Task: estimate the DD-RSH-CAM result for a nitrogen-on-selenium substitution (N_Se) in InAgTeSe (space group No. 9).
Answer: transition level above valence band (0/-1) 0.15 eV and transition level below conduction band (0/-1) 1.07 eV